We ran r²SCAN+rVV10 on a shorted capacitor of polar (Pca21) ZrO2 (001) between Ti-ended TiN(111) electrodes (8 cation planes thick, rock-salt TiN strained to fit the film, abrupt single-domain model, polarization counted from cubic fluorite, with 1/2 N added for each outermost cation at its top interface, polarized toward the top interface, at the interface that the polarization points toward) (remark: not checked against measurements; the film reconstructed here) and found that its areal number density of film O to electrode Ti contacts is 22.5 per nm², its min. contact length (film O to electrode Ti) is 2.06 angstrom, its average O(film)–Ti(electrode) contact distance is 2.15 angstrom, its areal number density of film N to electrode Ti contacts is 11.3 per nm², its min. contact length (film N to electrode Ti) is 2.08 angstrom and its average N(film)–Ti(electrode) contact distance is 2.15 angstrom.